Formula; Case; Method; Remark; Si 2p binding energy shift with respect to the same atom without the defect [eV]
SiO2 on Si0.75Ge0.25(110) strained to Si; "Si atom (bonded to 4 Si at 2.35 to 2.42 Å; 1.3 Å from the defect's centre; 0.5 Å into the Si0.75Ge0.25 from the interface) at an O vacancy (charge 0; 0.6 Å into the amorphous SiO2 from the interface) in a stack"; HSE06 ΔSCF; "atoms' shifts narrowly missed their lab check; one small model of the interface; the frozen core made Si's shifts 12% too large in test molecules"; -0.65